Simulation summary

ωB97M-V/SMD//B3LYP-D4 predicts that the GeHF2-GeH3 + F⁻ reaction in water (Ge-Ge cleavage, Ge cluster model) (3 added explicit waters, c(etchant) = 1 mol/L, along the associative path) (remark: this method missed its lab check; no saddle was found, so a constrained structure stands in for it; in ωB97M-V/SMD it lies below a neighboring minimum, so is no barrier from that side) has a Gibbs energy of the first transition state relative to the separated reactants (Ge-F forms, 25 °C) of 33.1 kJ/mol.
PBEsol on r2SCAN+rVV10 geometries gives a free-standing (001) film of 8 cation layers cut from monoclinic (P21/c) ZrO2 (with 2 H2O taken up on each face per 27 Å² cell) (remark: not checked against measurements; sensitive to the arrangement of H) a magnitude of the difference between its faces' vacuum levels of 0.01 eV.
GGA-PBEsol gives Sc-doped wurtzite AlN (33.3% of cations replaced), dopants in full columns along [0001] (Al32Sc16N48 periodic cell, no epitaxial constraint, relaxed lattice) a static permittivity perpendicular to c (at fixed strain) of 10.03 and a static permittivity along c (at fixed strain) of 13.44.
optB88-vdW//r2SCAN+rVV10 predicts that bis(tert-butylimido)bis(dimethylamido)molybdenum adsorbed on methylated amorphous SiO2 with 2.8 Si-CH3/nm² and 1.4 OH/nm² (model of SiOCH) (1.45 nm² of surface per supercell) (remark: not checked against measurements; one patch of a glass that a learned potential made; the slab may have a lower form) has a molecular adsorption energy (negative if bound) of -1.33 eV.
rev-vdW-DF2 on r2SCAN+rVV10 geometries gives the reaction Si-O + HF → Si-F + H-O of one molecule with one Si-O bond in Si32C16O48H32 model of organosilicate glass (SiCOH) in which one bridge in four is CH2 (single site chosen for a low-energy transition state: bond length 1.62 Å, Si under attack with 3 O and 1 C neighbors, departing O with 2 Si neighbors and a bond angle of 127°) (remark: not checked against measurements; the glass is a bond-switching model) an energy of the molecule beside the bond before it reacts (relative to the free gas and the empty glass) of -0.54 eV.
r²SCAN gives oxygen vacancy in amorphous In–Zn–O (In:Zn = 2:1) (E_F at CBM, ½O2 as reference state, 168-atom structure no. 6) (remark: a learned potential made the glass; not checked against measurements) a formation energy at the most stable site (charge +2) of 1.50 eV.
a collision-limit estimate on ωB97M(2)//PBE0-D3(BJ) predicts that the gas-phase reaction Ba(iPr-amd)2 → Ba(iPr-amd) + iPr-amd (iPr-amd: N,N'-diisopropylacetamidinato) (remark: not checked against measurements) has a log10 of an upper bound on the high-pressure rate constant in s⁻¹ (200 °C) of -20.9, a log10 of an upper bound on the high-pressure rate constant in s⁻¹ (300 °C) of -13.4 and a log10 of an upper bound on the high-pressure rate constant in s⁻¹ (400 °C) of -8.1.
ωB97M-V//ωB97X-D3(BJ) predicts that gaseous InH2Cl (name: chlorodihydridoindium) (remark: not checked against measurements) has a vertical ionization energy of 10.73 eV, an adiabatic ionization energy of 10.23 eV, a vertical electron affinity of 0.38 eV, an adiabatic electron affinity of 1.04 eV and an anion vertical detachment energy of 1.94 eV.
PBEsol with a finer k-mesh on r2SCAN+rVV10 geometries gives a shorted capacitor of polar (Pca21) Hf0.5Zr0.5O2 (001) between W(110) electrodes (8 cation planes thick, ordered alloy, at -2% biaxial strain, bcc W strained to fit the film, abrupt single-domain model, polarization counted from cubic fluorite) (remark: the same calculation in r2SCAN+rVV10 missed its lab check; includes any change in the interface's bonding) a change in the electron barrier on polarization switching (pointing away from the electrode minus toward it) of -0.18 eV.
RPBE//rev-vdW-DF2 gives the reaction Sc(CH3NC(CH3)NCH2)* → Sc* + CH3NC(CH3)NCH2* on Sc/Si-terminated ScSi(010) (axes c < a < b) (remark: the program warned about an electronic state) an activation barrier from the adsorbed reactant of 1.56 eV.
r²SCAN gives a N_S-Ta_Mo pair in molybdenite (moly disulfide) (P6_3/mmc) (2H polytype, at the measured lattice, charge 0, Cs symmetry, atom: the defect's N, with 2 Mo and 1 Ta as neighbours) an on-site force constant (stiffest axis, with all other atoms held) of 18.5 eV/Å², an on-site force constant (middle axis, with all other atoms held) of 17.1 eV/Å² and an on-site force constant (softest axis, with all other atoms held) of 14.0 eV/Å².
r2SCAN+rVV10 predicts that a surface Mo atom (bonded to 10 Mo, and to 2 C of the adsorbate; 0.2 Å above the adsorbate-free surface's top heavy atom) beside intact adsorbed benzotriazole on clean Mo(110) (0.89 nm⁻² coverage) has a shortest bond length Mo-Mo of 2.69 Å, a longest bond length Mo-Mo of 3.24 Å, a shortest bond length Mo-C (to the adsorbate) of 2.25 Å and a longest bond length Mo-C (to the adsorbate) of 2.58 Å.
LAK on r2SCAN geometries gives an In atom (bonded to 6 O; 3.40 Å from the defect) at an O vacancy holding two H (charge 0; as two H on metals; the missing O was bonded to 1 In, 1 Ga and 1 Zn; nearest metals Ga at 1.7 Å, Zn at 1.8 Å, In at 2.7 Å, Zn at 2.8 Å and In at 3.5 Å) in InGaZnO4 (amorphous, low density, 5.24 g/cm³) (remark: such values missed their lab check, which had only other elements; a learned potential made the glass) a quadrupole coupling C_Q of ¹¹⁵In of 198 MHz.
r2SCAN+rVV10 gives O3 adsorbed on bare β-Si3N4(0001) (coverage 0.67 per nm², intact) (remark: not checked against measurements; the surface is metastable, as it has a lower form; at best metastable, as a reacted form is lower in r2SCAN+rVV10) an adsorption energy (negative if bound) of -3.50 eV.
PBE0-D3(BJ)//ωB97X-D3(BJ) predicts that the gas-phase ion-pair formation e⁻ + SnMe3(CH2tBu) → SnMe2(CH2tBu)⁺ + CH3⁻ + e⁻ (remark: not checked against measurements) has a thermochemical threshold energy at 0 K of 8.95 eV.
HSE gives cubic LiPt2 (Fd-3m) (r2SCAN-relaxed structure) a product ρλ of resistivity and mean free path (constant mean free path) of 12.6 ×10⁻¹⁶ Ω m².
r²SCAN gives a Zn atom (bonded to 4 O at 1.91 to 2.07 Å) in amorphous mixed oxide of indium, gallium and zinc in the atomic proportions 1:1:4 (undefected host, quenched structure no. 3) (remark: such values missed their lab check; a learned potential made the glass) a quadrupole coupling C_Q of ⁶⁷Zn of -19.1 MHz and a field-gradient asymmetry η of 0.69.
r2SCAN+rVV10 predicts that magnesium- and titanium-codoped wurtzite AlN, with 16.7% and 16.7% of cation sites occupied, respectively ((0001)-oriented film at -1% biaxial strain, single Al32Mg8Ti8N48 special quasirandom structure, monodomain) (remark: this method missed its lab check) has a piezoelectric constant d33,f of a clamped film (along its normal) of 5.54 pm/V.
HSE06 on r2SCAN geometries predicts that an O atom (bonded to 4 In at 2.08 to 2.52 Å) in amorphous-phase In2O3 (undefected host, quenched structure no. 2) (remark: such values missed their lab check; a learned potential made the glass) has a quadrupole coupling C_Q of ¹⁷O of -3.78 MHz.
r²SCAN predicts that Ta,N-codoped polar orthorhombic Hf0.5Zr0.5O2 (Pca2₁) with Ta on 6.25% of cation sites and N on 3.12% of anion sites (no applied stress, one quasirandom Hf15Zr15Ta2O62N2 supercell, single-domain homogeneous reversal, Pbcm-mediated, O crossing from one side of the cation planes to the other) (remark: not checked against measurements) has a switching barrier of 160.1 meV per formula unit, an energy of the reversed state relative to the start, with the dopants left in place of 7.3 meV per formula unit and a spontaneous polarization (half the charge switched along c) of 68.5 μC/cm².
rev-vdW-DF2 predicts that a vacancy of W in free-standing monolayer WSe2 (2H) under 2% biaxial tension (remark: such values missed their lab check) has a transition level above valence band (-1/-2) of 1.74 eV, a transition level below conduction band (-1/-2) of -0.38 eV and a transition level relative to the vacuum level (-1/-2) of -3.66 eV.
rev-vdW-DF2 gives CH2CHC* on Rh(211) (remark: this method missed its lab check) a formation energy (against CH4(g) and H2(g)) of 2.10 eV.
r²SCAN predicts that In on Ge's site in zinc-blende GeSi (F-43m) (ordered model, charge -1) has a distance from In to Si (the 4 nearest Si) of 2.52 Å and a stretching force constant between In and Si (the 4 nearest Si) of 7.4 eV/Å².
r²SCAN gives a Ga atom (neighbours O at 1.83, 1.86 and 1.86 Å; nearest metal Ga at 3.11 Å; 1.57 Å from the defect) with the most spin in its sphere at an O vacancy (charge +1; the missing O was bonded to 2 Ga and 1 Zn; nearest metals Ga at 1.6 Å, Zn at 1.9 Å, Ga at 2.5 Å, Ga at 3.0 Å and In at 3.5 Å) in amorphous In-Ga-Zn oxide (In:Ga:Zn = 1:3:2) (remark: not checked against measurements; a learned potential made the glass; it may ionize in a larger cell; this method's Ga and In couplings were 30 to 70% too small in two measured radicals; the isotropic part lacks core polarization; this form is never the stable one in HSE06) an isotropic ⁶⁹Ga hyperfine coupling of 2600 MHz, a principal ⁶⁹Ga hyperfine value (smallest in size) of 2532 MHz, a principal ⁶⁹Ga hyperfine value (middle in size) of 2533 MHz and a principal ⁶⁹Ga hyperfine value (largest in size) of 2734 MHz.
HSE gives a Fe_i center in hexagonal gallium mononitride (charge +1, spin 3/2, about C3v symmetry, nucleus: N with 4 Ga at 1.95 to 2.00 Å, 2.47 Å from the atom with the most spin, mean of 3 alike) an isotropic ¹⁴N hyperfine coupling a of 5.35 MHz, an axial ¹⁴N hyperfine coupling b (A∥ = a + 2b) of 0.77 MHz, a quadrupole coupling eQVzz/h of ¹⁴N of -0.34 MHz, a field-gradient asymmetry η of 0.14, a net spin on the atom (in its Voronoi cell) of 0.028 electrons and a net s spin on the atom (in its PAW sphere) of 0.005 electrons.
r2SCAN+rVV10 gives an MFM capacitor at 0 V (ferroelectric: Pca21 Hf0.5Zr0.5O2 (111), both electrodes: N-terminated VN (111)) (6 cation monolayers, chemically ordered, rocksalt VN epitaxially strained to the ferroelectric, atomically sharp interfaces, monodomain, P referenced to the Fm-3m fluorite phase) (remark: not checked against measurements; the electrode is strained by up to 6.9%; an electrode reconstructed) an out-of-plane electric field in the film (negative if it opposes the polarization) of -1.0 MV/cm.
B3LYP-D4/C-PCM with no outer waters gives [Mo(OH)3(H2O)3] dissolved in water (quartet state, octahedral geometry) a highest harmonic wavenumber of 3815 cm-1.
LAK with a full core hole on r2SCAN geometries predicts that an O atom (of a hydroxyl; neighbours In at 2.16 Å (which has 5 O), In at 2.22 Å (6 O); H at 0.980 Å; 0.98 Å from the defect) at interstitial H (charge +1; as a hydroxyl; nearest metals Zn at 2.5 Å, In at 2.6 Å, In at 2.7 Å, In at 2.9 Å and In at 3.2 Å) in amorphous mixed oxide of indium, gallium and zinc in the atomic proportions 2:1:1 (remark: such values missed their lab check; a learned potential made the glass) has a shift of the onset of the O K-edge absorption (relative to the same atom without the defect) of 2.04 eV and a shift of the centroid of the O K-edge absorption (relative to the same atom without the defect) of 0.94 eV.
HSE predicts that an N atom (bonded to 3 Si at 1.70 to 1.79 Å; 3.4 Å from the defect's centre; 3.7 Å into the amorphous Si3N4 from the interface) at a Si dangling bond (backed by two N and one O) (charge 0; spin moment 1 μB; 0.7 Å into the amorphous Si3N4 from the interface) in a stack of SiO2/Si3N4 (remark: one small model of the interface) has an intrinsic-atomic-orbital (IAO) charge of N (ground state) of -1.09 e.
GGA-PBEsol gives Gd-doped tetragonal (P42/nmc) Hf0.5Zr0.5O2 with Gd on 6.25% of cation sites and compensating vacancies on 1.56% of O sites (film constrained in plane to the (001) net of the polar phase, biaxially strained by +3%, own lowest-energy orientation, alloy modeled by one Hf15Zr15Gd2O63 SQS) (remark: the same calculation in r2SCAN+rVV10 missed its lab check; the tetragonal cell is distorted, and is tetragonal only on average) an energy relative to the polar Pca21 film of 52.2 meV per formula unit.
HSE06//r2SCAN+rVV10 predicts that a restructured, hydroxylated h-La2O3(0001) surface bearing OH, after uptake of 3.3 HCl molecules per nm² (periodic surface cell, 1.20 nm² in area) (remark: a rebuilt layer, which a real surface needn't reach) has a shift of the vacuum level from the unmodified surface (against the potential deep in the slab) of 2.28 eV.
r2SCAN+rVV10 gives the reaction Al-N + NH3 → Al-NH2 + H-N of one molecule with one Al-N bond in vitreous AlN (at one 1.86 Å bond picked for a low product, with the attacked Al bonded to 4 N, and the leaving N to 4 Al at angles of 94°, 101° and 139° to the bond) (remark: not checked against measurements; a learned potential made the glass; other bonds change too; the search is unsure in glasses with a metal; includes a lasting rearrangement of the glass) an energy of the molecule beside the bond before it reacts (relative to the free gas and the empty glass) of 0.61 eV.